First-principles data

r2SCAN+rVV10 run on tetragonal Al2ZnSc3(110) surface [P4/mmm, tetragonal], 7.0 Å thick film (remark: doubtful: the cells may differ in a second way, such as a distortion that only some of them made, so their differences needn't come from the stated change) finished: electron work function = 4.03 eV
PET-OMAD-S (machine-learned potential) run on tetragonal Nb2TaC3 [P4/nmm, tetragonal] finished: bulk modulus K = 282 GPa
r2SCAN run on InGa3Al2As6 [P1], neutral As interstitial, 24-atom cell finished: largest displacement of a host atom = 0.981 Å
WC run on hexagonal Al2InC [P6_3/mmc, hexagonal] finished: density of states N(E) averaged over approximately E_F ± 0.4 eV = 0.174 states/eV per atom
HSE06 run on RhCo3 [P63/mmc] (remark: doubtful: the cells may be in different spin or electronic states, so their differences needn't come from the stated change) finished: density of states N(E) averaged over approximately E_F ± 0.2 eV = 0.508 states/eV per atom, spin polarization near the Fermi level = -55.57 %, maximum site-projected spin moment = 2.152 μ_B
rev-vdW-DF2 run on trigonal ordered HfTaS0.5Se3.5 [P3m1, trigonal], Sc incorporated on the Ta sublattice (next to 3 S and 3 Se), 1 of 6 replaced (remark: doubtful: it includes the strain energy of another functional's geometry) finished: energy of substitution = -2.44 eV
LDA run on TaZrC2, slab model of the (010) surface, thickness ≈ 9 Å, W substituted for the outermost Ta finished: density of states N(E) averaged over approximately E_F ± 0.2 eV = 0.298 states/eV per atom
PBEsol run on tetragonal ordered NbW0.8Mo0.2(101) surface [P4/mmm, tetragonal], 12.6 Å thick film finished: surface formation energy = 3.50 J m⁻²